Calculated properties

freestanding ZrO₂ membrane with (011) faces and 8 cation layers, derived from the polar oIII polymorph (Pca2_1), polar axis ∥ c, 1 (O → 2 Cl)/38 Å² on each face, +/− faces defined by as-cut P | r²SCAN+rVV10 (remark: not checked against measurements; the film left that phase as it relaxed, and what it became depends on the search) | effective coordination number (ECN) in cation layer 7, counting from the positively polarised face 6.8 | effective coordination number (ECN) in cation layer 8, counting from the positively polarised face 5.8
freestanding Hf₀.₅Zr₀.₅O₂ membrane with (011) faces and 12 cation layers, derived from the polar oIII polymorph (Pca2_1), polar c axis, alternating Hf/Zr layers, bare surfaces named for the polarization before relaxation | r²SCAN+rVV10 (remark: not checked against measurements; the film left that phase as it relaxed, and what it became depends on the search) | effective coordination number (ECN) in cation layer 7, counting from the positively polarised face 6.3 | effective coordination number (ECN) in cation layer 8, counting from the positively polarised face 6.3 | effective coordination number (ECN) in cation layer 9, counting from the positively polarised face 6.4 | effective coordination number (ECN) in cation layer 10, counting from the positively polarised face 6.3 | effective coordination number (ECN) in cation layer 11, counting from the positively polarised face 6.5 | effective coordination number (ECN) in cation layer 12, counting from the positively polarised face 5.6